Calculated properties

Q: What does DFT-r2SCAN give for Cr_Sn in ilmenite cadmium metastannate (R-3, rhombohedral) (1-in-8 replacement)?
A: The lattice constant a is 5.437 Å, the lattice constant c is 15.01 Å, the mean distance from the doped site to its 6 nearest neighbours is 1.949 Å and the change in volume per atom is -1.544 %.